Computed values

When the recoil ejection of GeH from the surface of Si0.5Ge0.5(100), with OH on each dimer's Si and H on its Ge, on alternate sides of the row (kick along the outward normal to the group GeH as a whole, which has 2 Ge-Ge and 1 Ge-Si bonds to the surface and whose Ge lies 2.09 Å below the highest atom, 1.22 nm² cell at 0 K, one trajectory after a recoil of 8.068 eV, the departing fragment being the kicked atoms with any ligands that hung on them, less any that have broken away) is calculated with r2SCAN molecular dynamics, the magnetization inside the outgoing fragment's atomic spheres at 138.87 fs is 0.74 μB and the magnetization inside the outgoing fragment's atomic spheres at 173.37 fs is 0.76 μB.

We ran r2SCAN molecular dynamics on the recoil ejection of Hf from the surface of a-HfO2 with OH at 6.7 per 100 Å² (kick along the outward normal to the Hf atom, which has 7 Hf-O bonds to the surface and lies 4.27 Å below the highest atom, 1.19 nm² cell at 0 K, one trajectory after a recoil of 27.55 eV, the departing fragment being the kicked atoms with any ligands that hung on them, less any that have broken away) (remark: a learned potential made the glass) and found that its magnetization inside the outgoing fragment's atomic spheres at 79.3 fs is 0.00 μB, its magnetization inside the outgoing fragment's atomic spheres at 97.3 fs is 0.00 μB, its magnetization inside the outgoing fragment's atomic spheres at 119.8 fs is 0.00 μB, its magnetization inside the outgoing fragment's atomic spheres at 145.3 fs is 0.05 μB, its magnetization inside the outgoing fragment's atomic spheres at 172.3 fs is 0.04 μB and its magnetization inside the outgoing fragment's atomic spheres at 196.3 fs is 0.06 μB.